Simulation summary

zirconium nickel germanide (Zr4NiGe) in I422, tetragonal, (100) surface, 9.7 Å slab | DFT (r2SCAN) | mean NN distance 2.702 Å | separation of the film's two opposite outermost atomic planes 8.267 Å | min. internuclear distance 2.616 Å
manganese mononitride in I4/m, tetragonal, (110) surface, 15.8 Å slab | DFT (r2SCAN) | mean NN distance 1.789 Å | separation of the film's two opposite outermost atomic planes 14.07 Å | min. internuclear distance 1.746 Å
nickel aluminum germanide (NiAlGe) in F-43m, cubic | DFT (r2SCAN) | theoretical band gap E_g 0.00 eV
barium zirconium tungsten nitride (BaZrWN4) in P21/m, monoclinic | HSE12s | theoretical smallest direct gap 2.906 eV
CuHgF5 in P-1 | hybrid DFT (HSE06) | theoretical energy gap between occupied and unoccupied states 2.198 eV | highest spin magnetic moment among all atomic sites 1.190 μ_B
Sr2CuGaO3S in P4/nmm, tetragonal, (100) surface, 9.6 Å slab | DFT (PBEsol) | IP 3.22 eV
Fe6GaGe in Fm-3m | vdW-DF-cx | formation energy per atom -0.14 eV/atom
thallium zinc fluoride (Tl2ZnF4) in I4/mmm, tetragonal, (100) surface, 8.2 Å slab | hybrid DFT (HSE06) | theoretical band gap E_g 5.15 eV
MgCu2Zn4 intermetallic in I4/mmm, tetragonal, (101) surface, 7.7 Å slab | DFT (r2SCAN) | specific surface energy 1.29 J/m^2
GeSc2Te4 in I-4m2, tetragonal, (100) surface, 8.7 Å slab | DFT-LDA (remark: doubtful: it includes the strain energy of another functional's geometry) | specific surface energy 0.43 J/m^2
TiNiAg intermetallic in I4mm, tetragonal, (110) surface, 11.2 Å slab | DFT (PBEsol) | DOS near E_F (about ±0.2 eV) 0.630 states/eV per atom
HfZr4CN4 in Imm2, (010) surface, 4.6 Å film | hybrid DFT (HSE06) (remark: doubtful: it includes the strain energy of another functional's geometry) | specific surface energy 1.67 J/m^2